Calculated properties

VWN2 [P-62m] by LDA (remark: doubtful: the cell and its end members may not have kept one structure) → energy of mixing from WN and VN in the P-6m2 structure -105.5 meV/atom